Simulation summary

Q: What does transition-state theory on r2SCAN+rVV10 give for the reaction O-TaCl4* + BEt3 → O-TaEtCl3* + BEt2Cl (ligand swap with a co-reactant; following O-H* + TaCl5 → O-TaCl4* + HCl; the grafted Ta is bonded to one O and one OH of the surface) on hydroxylated (101) surface of α-cristobalite SiO2, 4.9 OH nm⁻², all single silanols (1.63 nm² surface cell) (remark: not checked against measurements; a higher saddle may lie on the way)?
A: The log10 of the rate constant of crossing the barrier in s⁻¹ (from the adsorbed state, 100 °C) is -3.1, the log10 of the rate constant of crossing the barrier in s⁻¹ (from the adsorbed state, 200 °C) is 0.2, the log10 of the rate constant of crossing the barrier in s⁻¹ (from the adsorbed state, 300 °C) is 2.4 and the log10 of the rate constant of crossing the barrier in s⁻¹ (from the adsorbed state, 400 °C) is 4.0.